Simulation summary

PBEsol + defect scattering theory predicts that NbSi₂ (space group P6₂22, hexagonal) (remark: not checked against measurements; this defect holds the excess only above a site fraction of about 4e-16 at 400 °C) has a Δρ0 per at.% excess Nb, Nb_Si antisite-compensated, dilute limit of 58.3 μΩ cm.